Q: What does r2SCAN give for a (01-11) slab of Sc2AlF9 [P-3m1] (top layer half a layer of F, then F and Sc2AlF6, from the bulk band edges)?
A: The electron affinity χ is 3.90 eV.

Q: What does r2SCAN give for a dilute Fe impurity in D88 pentavanadium trisilicide (remark: it replaces V)?
A: The solution energy referenced to the solute chemical potential at saturation is 0.66 eV, the relaxation volume ΔV_rel is -2.9 Å³ per solute atom and the impurity moment μ_imp is 1.9 Bohr magnetons.

Q: What does r²SCAN+rVV10 give for a (110) slab of CsCl-type lead(II) selenide (top layer PbSe, then PbSe)?
A: The outward relaxation of surface Pb atoms relative to the slab center is 0.01 Å and the outward relaxation of surface Se atoms relative to the slab center is 0.04 Å.

Task: estimate the r²SCAN+U result for a (0001) slab of InMoO4 [P-3m1] (top layer half a layer of In, then O).
Answer: half the trace of the surface stress tensor (tensile positive) -0.2 N/m

Task: estimate the HSE06 result for a configurationally random alloy of Cu2CdSiSe3S [Pmn21].
Answer: computed bandgap energy 1.76 eV

Task: estimate the r²SCAN+rVV10 with HSE06 band edges result for a V_As center in As2SO6 [P21212] (remark: further charges may be stable).
Answer: unpaired-electron count n_unp at a net charge of +1 0.00, unpaired-electron count n_unp at a net charge of 0 1, unpaired-electron count n_unp at a net charge of -1 0.00, unpaired-electron count n_unp at a net charge of -2 1 and unpaired-electron count n_unp at a net charge of -3 0.00

Q: What does r2SCAN give for a dilute O_N center in Hf3Zn3N [Fd-3m]?
A: The solution energy referenced to the solute chemical potential at saturation is 0.38 eV and the relaxation volume ΔV_rel is 0.5 Å³ per solute atom.

Task: estimate the r²SCAN with HSE06 band edges result for F on O's site in BaPdTeO6 [P312] (in equilibrium with the phases into which the crystal would decompose).
Answer: charge-state +1 formation energy (EF at the VB maximum) -0.79 eV, charge-state 0 formation energy (EF at the VB maximum) 1.03 eV and charge-state -1 formation energy (EF at the VB maximum) 3.98 eV

Task: estimate the r²SCAN with HSE06 band edges result for a Co_Li center in Li4Ta3NbO12 [R3] (Wyckoff site 3a, x = 0, y = 0, z = 0.75) (remark: further charges may be stable).
Answer: emission bandwidth at 300 K for electron capture by a center of charge +3 0.57 eV

Task: estimate the HSE06 result for the Be_Ga–Ca_Ga pair in wurtzite gallium(III) nitride [P63mc] (remark: the host may rearrange around Be_Ga–Ca_Ga(+1)).
Answer: complex binding energy (Be_Ga× + Ca_Ga• ⇌ (Be_Ga–Ca_Ga)•, positive = bound) 1.38 eV

Task: estimate the r2SCAN result for the (10-10) surface of BaIr2O6 [P-31m] (ending in half a plane of Ir over half a plane of O, half a plane of O, half a plane of Ir and BaO2).
Answer: electron work function 5.89 eV

Task: estimate the r²SCAN with HSE06 band edges result for a Fe_Mg center in MgHgZn2S4 [I-42m].
Answer: transition level ε(1+/0) measured from the VBM 1.23 eV and transition level ε(1+/0) measured down from the CBM 1.45 eV